Compound  System  Theory  Remark  log10 of the equilibrium site occupancy (fraction of sites) by the intact molecule at 250 °C, neglecting reactions
methyl-functionalized amorphous SiO₂ (model of SiOCH) with 2.8 Si-CH₃/nm² and 1.4 OH/nm²  H2 adsorbed on a full inhibitor layer of CF3COOH (bound by CF3COOH + OH* → C2O2F3* + H2O; 0.7 per nm²), 1.45 nm² surface unit cell, gas-phase pressure of 10 Pa  transition-state theory on rev-vdW-DF2//r2SCAN+rVV10  r2SCAN+rVV10 missed its lab check on layers' densities and losses; one patch of a glass that a learned potential made; the slab may have a lower form  -6.7